Compound & Space group & System & Functional & Remark & Smallest-magnitude principal value of the ⁶⁷Zn hyperfine tensor [MHz] & ⁶⁷Zn HFC tensor eigenvalue of intermediate magnitude [MHz] & Zinc-67 hyperfine interaction along the principal axis of strongest coupling [MHz] \\
\hline
wurtzite ZnO & P63mc & Cu on Zn's site next to a vacancy of Zn, charge -2, spin 1/2, about Cs symmetry, nucleus: Zn with 4 O at 1.95 to 1.98 Å, 3.23 Å from the atom with the most spin, mean of 2 alike & DFT-HSE06 & the isotropic part lacks core polarization & -0.87 & -1.09 & -1.14 \\